{"compound": "cubic Ga₇AlAs₈", "space_group": "F4̄3m", "system": "niobium at the gallium position, an ordered alloy, on the 4a site with 4 As neighbours at a mean 2.46 Å", "method": "HSE", "d_min(Nb–As), q = +1 [angstrom]": 2.50, "off-centre displacement of the Nb atom at charge +1 [angstrom]": 0.08, "d_min(Nb–As), q = 0 [angstrom]": 2.52, "off-centre displacement of the Nb atom at charge 0 [angstrom]": 0.04}